Calculated properties

* bond scission step SiHCl₃* → SiHCl₂* + Cl* on the Ni/Si-terminated (111) facet of NiSi decorated with Ni adatoms at 7.8 nm⁻², surface cell area 1.16 nm²: r²SCAN+rVV10//rev-vdW-DF2 (remark: the same calculation in rev-vdW-DF2 missed its lab check on clean surfaces' barriers; an adsorbed state may be short-lived; only an estimate, as no saddle converged) E_TS − E(separately adsorbed products) 1.36 eV
* elementary step SiH₃Cl* → SiH₃* + Cl* on the Co/Si-terminated CoSi(100) surface precovered by 3.2 Me-amd nm⁻², 1.56 nm² cell, Me-amd: N,N'-dimethylacetamidinate: rev-vdW-DF2 (remark: this method missed its lab check on clean surfaces' barriers; the layer rearranges into a lower form than its reference; the layer has a lower arrangement that the search missed) E_TS − E(separately adsorbed products) 1.45 eV
* N₂H₄* → 2 NH₂* on Cp-precovered Ir(111) (1.9 Cp/nm²), surface cell area 1.61 nm²: RPBE//rev-vdW-DF2 (remark: the layer rearranges into a lower form than its reference; the layer has a lower arrangement that the search missed) E_TS − E(separately adsorbed products) 1.32 eV